DFT results

- KSrRhH6 [F-43m], (110) surface, 10.8 Å film: HISS ionisation energy 6.3 eV
- InGa3TeSe3 [Cm]: SCAN+rVV10 hole conductivity effective mass (directional harmonic mean) 0.298 m_0
- Zr3AlN, thin film exposing the (110) face, ~10 Å thick, outermost Al replaced by Ga: HISS DOS near EF (about ±0.2 eV) 0.504 states/eV per atom
- Zr3Co2Ga4 [P-6], neutral Ga-on-Co antisite (next to 3 Ga and 6 Zr), 27-atom cell: HSEsol DOS near EF (about ±0.4 eV) 0.283 states/eV per atom
- TmFe4Si2 [P42/mnm]: PBEsol+DMFT largest screened d-shell local moment in the paramagnetic phase 0.684 μB, max. d-shell μ_inst 1.878 μB, quasiparticle mass enhancement 1.929
- ordered InSe0.5S0.5 [P63mc, No. 186], atomically thin sheet, 4-layer stack: HSE06+D3 CBM effective mass 0.19 m_0
- Ga2Ge2O7(010) surface [C2/m, No. 12], 12.8 Å thick layer: HSE specific surface energy 0.8 J m-2
- Co3CuAl4 [P4/mmm, No. 123], V_Al (q = 0) center (13-fold site), cell size N_atoms = 32: LAK DOS near EF (about ±0.4 eV) 0.333 states/eV per atom
- HfTiO4 [Pnc2], neutral Ti interstitial, 24-atom cell: TM (remark: doubtful) net μ_spin per cell 0.484 μB, highest spin moment of any atom 0.412 μB
- VSiC2 [P3m1], Ga substituting for Si (site 2 of 3), 1 in 12: HSE DOS near EF (about ±0.4 eV) 0.225 states/eV per atom
- Pd5Ag4Zn(110) surface [P4/mmm, No. 123], 4.0 Å thick layer: rev-vdW-DF2 (remark: doubtful: it includes the strain energy of another functional's geometry) specific surface energy 1.5 J m-2
- CaZn2GaSi [I-4m2, No. 119], Au_Ga center, 1 out of 5: r²SCAN unit cell dimension a 4.037 Å, lattice parameter c 11.16 Å, average distance from the impurity site to the 8 nearest atoms 2.711 Å, relative change in volume per atom 0.004 %